{"compound": "Sc-Ni-In compound Sc11Ni4In9", "space_group": "Cmmm", "method": "r2SCAN", "scandium 3d density of states at the Fermi energy per eV per scandium atom": 0.63, "nickel 3d density of states at the Fermi energy per eV per nickel atom": 0.25, "indium 5s density of states at the Fermi energy per eV per indium atom": 0.024, "indium 5p density of states at the Fermi energy per eV per indium atom": 0.22}
{"compound": "Sc-Al compound ScAl7", "space_group": "Fm-3m", "method": "r2SCAN", "scandium 3d density of states at the Fermi energy per eV per scandium atom": 0.62, "aluminum 3p density of states at the Fermi energy per eV per aluminum atom": 0.28}